First-principles data

Formula	Space group	Method	Enthalpy of formation [eV/atom]
InAl₆Sb₃As₄	No. 12	PET-MAD-S 1.6 (machine-learned potential)	-0.12
NbPtMo₂Se₈	No. 25	rVV10	-0.43
Ti₄IrCu	No. 123	r²SCAN+SOC	-0.44
La₂In₂TeSe₃	No. 6	vdW-DF2	-1.35
In₂GaAlAsSb₃	No. 8	PET-OMAD-S+D3(BJ) (machine-learned potential)	-0.06
ScAl4AgSe8	R3m	DFT-HSE06	-1.03
Cd₆BeS₇	No. 160	DFT-r2SCAN	-0.81
LaYIr₂B₂N₂	No. 99	revTPSS	-1.14